Simulation summary

Q: What does HISS give for the oxygen-vacancy–fluorine complex near the interface of SiO2-capped polar GaN (1.2 Å into the amorphous SiO2 from interface 1, the Ga face, (0001), of GaN against SiO2) (remark: one site in one model; a metastable level in HSE06; includes a wider rearrangement of the stack; the same calculation in HSE06 missed its lab check)?
A: The ε(0/-1) − E_VBM, GaN is 3.47 eV.